DFT results

According to r²SCAN+rVV10, P42/mnm RuO2(100) on Pnma SrTa2O6(100) has a shortest nearest-neighbor distance across the interface of 1.96 Å and an interfacial dipole of 0.758 eV.